Compound, Space group, Functional, Energy separation between the two highest valence bands [eV]
SrHfSi2O7, "P2_1/c, monoclinic", r²SCAN, 0.01